Crystal  Space group  Method  Result
InPtSr2O6  No. 225  DFT-r2SCAN  nearest neighbours (Pt–O) 1.96 Å; nearest neighbours (In–O) 2.09 Å; nearest neighbours (Sr–O) 2.86 Å
Pd12FeZr3  No. 123  DFT-r2SCAN  nearest neighbours (Fe–Pd) 2.75 Å; nearest neighbours (Pd–Pd) 2.75 Å; nearest neighbours (Zr–Pd) 2.77 Å
InNiTi  No. 189  DFT-r2SCAN  nearest neighbours (Ni–In) 2.56 Å; nearest neighbours (Ti–Ni) 2.73 Å
Rh3Tl2NaO8  No. 160  DFT-r2SCAN  nearest neighbours (Rh–O) 2.00 Å; nearest neighbours (Na–O) 2.22 Å; nearest neighbours (Tl–O) 2.24 Å
AlCuIrZr  No. 216  DFT-r2SCAN  nearest neighbours (Ir–Al) 2.72 Å; nearest neighbours (Zr–Cu) 2.72 Å; nearest neighbours (Zr–Ir) 2.72 Å
Y4Ga2O  I4/mmm  DFT-r2SCAN  nearest neighbours (Y–O) 2.27 Å; nearest neighbours (Y–Ga) 2.98 Å
OsNa4N3  No. 9  DFT-r2SCAN  nearest neighbours (Os–N) 1.78 Å; nearest neighbours (Na–N) 2.33 Å
BiSn2In  No. 123  r2SCAN+rVV10  nearest neighbours (In–Bi) 3.40 Å; nearest neighbours (Sn–Sn) 3.40 Å
Ir3La2Si  No. 166  DFT-r2SCAN  nearest neighbours (Ir–Si) 2.59 Å; nearest neighbours (La–Ir) 2.97 Å
Tb3Ir4Ge13  Pm-3n  DFT-r2SCAN  nearest neighbours (Ir–Ge) 2.49 Å; nearest neighbours (Ge–Ge) 2.60 Å; nearest neighbours (Tb–Ge) 3.13 Å
RhK2F8  No. 12  DFT-r2SCAN  nearest neighbours (Rh–F) 1.83 Å; nearest neighbours (F–F) 1.98 Å; nearest neighbours (K–F) 2.60 Å
SO2F2  P41212  r2SCAN+rVV10  nearest neighbours (S–O) 1.41 Å; nearest neighbours (S–F) 1.54 Å
Mg23Nd6C  No. 225  DFT-r2SCAN  nearest neighbours (Nd–C) 2.63 Å; nearest neighbours (Mg–Mg) 2.94 Å
RuV2  No. 63  DFT-r2SCAN  nearest neighbours (V–V) 2.54 Å; nearest neighbours (V–Ru) 2.58 Å
CeLa2Rb2S6  No. 12  r2SCAN+rVV10  nearest neighbours (Ce–S) 2.73 Å; nearest neighbours (La–S) 2.88 Å; nearest neighbours (Rb–S) 3.36 Å
AgYF4  No. 141  DFT-r2SCAN  nearest neighbours (Y–F) 2.30 Å; nearest neighbours (Ag–F) 2.51 Å
HgRbF  No. 129  r2SCAN+rVV10  nearest neighbours (Rb–F) 2.74 Å; nearest neighbours (Hg–F) 2.88 Å
GaScYGe  No. 38  DFT-r2SCAN  nearest neighbours (Ga–Ge) 2.57 Å; nearest neighbours (Y–Ge) 2.91 Å; nearest neighbours (Sc–Ge) 2.92 Å
Pt3Pd4Mo2  No. 2  DFT-r2SCAN  nearest neighbours (Mo–Mo) 2.65 Å; nearest neighbours (Pd–Pd) 2.71 Å; nearest neighbours (Pt–Pt) 2.71 Å
Cu3PSe4  P-43m  DFT-r2SCAN  nearest neighbours (P–Se) 2.33 Å; nearest neighbours (Cu–Se) 2.39 Å
Sn4Ni2La3  No. 12  DFT-r2SCAN  nearest neighbours (Ni–Sn) 2.48 Å; nearest neighbours (La–Ni) 3.08 Å; nearest neighbours (La–Sn) 3.32 Å
PdMgAg2F6  No. 12  DFT-r2SCAN  nearest neighbours (Mg–F) 1.93 Å; nearest neighbours (Pd–F) 1.97 Å; nearest neighbours (Ag–F) 2.29 Å
NaBi3V2O10  P1  DFT-r2SCAN  nearest neighbours (V–O) 1.65 Å; nearest neighbours (Bi–O) 2.13 Å; nearest neighbours (Na–O) 2.44 Å
Th3NH5  No. 15  DFT-r2SCAN  nearest neighbours (N–Th) 2.29 Å; nearest neighbours (H–Th) 2.38 Å
RbCsPo5  No. 8  r2SCAN+rVV10  nearest neighbours (Po–Po) 3.10 Å; nearest neighbours (Rb–Po) 3.86 Å; nearest neighbours (Cs–Po) 3.88 Å
Eu5Si3H  No. 97  DFT-r2SCAN  nearest neighbours (Eu–H) 2.41 Å; nearest neighbours (Si–Si) 2.42 Å; nearest neighbours (Eu–Si) 3.14 Å
SnLiCsSe2  No. 12  r2SCAN+rVV10  nearest neighbours (Li–Se) 2.52 Å; nearest neighbours (Sn–Se) 2.61 Å; nearest neighbours (Cs–Se) 3.57 Å
GdBN2  No. 167  DFT-r2SCAN  nearest neighbours (B–N) 1.46 Å; nearest neighbours (Gd–N) 2.43 Å
AlMnFe2  No. 99  DFT-r2SCAN  nearest neighbours (Fe–Fe) 2.46 Å; nearest neighbours (Fe–Al) 2.56 Å; nearest neighbours (Fe–Mn) 2.56 Å
Co3Ti7  No. 186  DFT-r2SCAN  nearest neighbours (Ti–Co) 2.36 Å
Li2Mg3H8  Cmce  DFT-r2SCAN  nearest neighbours (Li–H) 1.86 Å; nearest neighbours (Mg–H) 1.89 Å
SnBa3S4  No. 221  r2SCAN+rVV10  nearest neighbours (Ba–S) 3.13 Å; nearest neighbours (Sn–S) 3.13 Å